First-principles data

| compound | space group | system | method | result |
|---|---|---|---|---|
| triclinic LaPd8In2 intermetallic | P-1 | Ni_Pd center (site 4 of 4), 1 in 24 | PBEsol | density of states within about 0.4 eV of the Fermi level 0.467 states/eV per atom |
| monoclinic TaHfS2Se2 | P2/m | nanosheet, 2 layers | r2SCAN+D3(BJ) | density of states within about 0.2 eV of the Fermi level 0.356 states/eV per atom |
| NbS | P-3m1 | V substituting for Nb, 1 in 18 | TM | density of states within about 0.4 eV of the Fermi level 0.656 states/eV per atom |
| orthorhombic indium bismuth telluride (InBiTe) | Pnma | P_Te center, 1 in 8 | r2SCAN | lattice constant a 17.22 Å; lattice constant b 4.410 Å; lattice constant c 5.582 Å; mean distance from the doped site to its 3 nearest neighbours 2.561 Å; change in volume per atom -2.729 % |